First-principles data

* Sn2Ho2O7 (space group Fd-3m, No. 227), element: Ho: r²SCAN, harmonic 1D u_rms(Ho) at 298 K (r2SCAN) 0.073 angstrom